- cubic Lu3Sc4MgIr8 [#221]: PBEsol smallest principal value of the phonon-limited resistivity tensor at 300 K with spin-orbit coupling (SOC) 3.31 μΩ cm, maximum-to-minimum directional resistivity ratio including the spin-orbit interaction 1.00, phonon-limited resistivity at 77 K from the Ziman formula, including spin-orbit coupling 0.57 μΩ cm, phonon-limited temperature coefficient of resistivity α (300 K, SOC included) 0.360 % per K, Drude scattering time τ at 300 K (with SOC) 81.3 fs, PBEsol+SOC intraband plasma frequency 4.26 eV
- trigonal CaScAsF2 [#156]: r2SCAN high-frequency dielectric constant 5.80, lowest Γ-point optical vibrational wavenumber 128 1/cm, highest Γ-point phonon frequency including LO–TO splitting 470 1/cm, lowest polar transverse optical phonon frequency ω_TO 128 1/cm, static birefringence 1.80